{"formula": "Ir at an Pd site in a-Pd80Si20", "case": "averaged over sites", "xc": "PBEsol on r2SCAN geometries", "remark": "not checked against measurements; a learned potential made the glass", "substitution energy (against bulk Ir and bulk Pd) [eV]": 0.85}
{"formula": "amorphous In-Ga-Zn oxide (In:Ga:Zn = 2:2:1)", "case": "O atom (bonded to 2 In and 1 Ga; 3.59 Å from the defect) at interstitial H (charge -1; as a hydroxyl; nearest metals Ga at 2.7 Å, In at 2.7 Å, In at 2.8 Å, In at 2.9 Å and In at 3.1 Å)", "xc": "LAK on r2SCAN geometries", "remark": "such values missed their lab check; a learned potential made the glass; metals trap two of the electrons, and in HSE06 such forms are almost never as stable as charge +1", "quadrupole coupling C_Q of ¹⁷O [MHz]": 3.93}
{"formula": "amorphous InGaZnO_x (In/Ga/Zn molar ratio 1/4/1)", "case": "O atom (bonded to 1 In and 2 Ga; 3.29 Å from the defect) at an O vacancy holding one H (charge -1; as H on metal; the missing O was bonded to 1 In and 2 Ga; nearest metals Ga at 1.7 Å, In at 1.8 Å, Ga at 2.3 Å, Ga at 3.2 Å and Ga at 3.3 Å)", "xc": "r²SCAN", "remark": "not checked against measurements; a learned potential made the glass; metals trap two of the electrons, and in HSE06 such forms are almost never as stable as charge +1; without the cell's charged background, about 0.2 eV higher per unit of positive charge; with the core hole its sign may differ", "initial-state O 1s binding-energy shift (relative to its element's mean in the defect-free film) [eV]": -0.20, "initial-state O 1s binding-energy shift (relative to the same atom without the defect) [eV]": -0.19}
{"formula": "amorphous InGaZnO4 cooled from the melt at 270 K/ps", "case": "O atom (neighbours Zn at 1.92 Å (which has 4 O), Zn at 1.95 Å (4 O), Zn at 1.99 Å (4 O), Zn at 2.03 Å (4 O); 3.13 Å from the defect) at an O vacancy (charge +2; the missing O was bonded to 2 In and 2 Zn; nearest metals In at 2.2 Å, In at 2.4 Å, Zn at 2.7 Å, Zn at 2.9 Å and Zn at 3.1 Å)", "xc": "LAK on r2SCAN geometries", "remark": "such values missed their lab check; a learned potential made the glass", "quadrupole coupling C_Q of ¹⁷O [MHz]": 1.00, "field-gradient asymmetry η": 0.67}